According to r²SCAN+rVV10, HNMe2 adsorbed on GaN(0001), with three F for every four top Ga atoms (coverage 0.95 per nm², intact) (remark: the slab has an unscreened polarization field; a bond of the surface opens) has a d_min(N_ads-Ga_surf) of 2.02 Å, a shortest N-H···F hydrogen bond length, from adsorbate H to acceptor F of 2.11 Å, a largest change in C–N bond distance upon adsorption of 0.040 Å, a largest change in N–H bond distance upon adsorption of 0.016 Å and a largest change in C–H bond distance upon adsorption of -0.012 Å.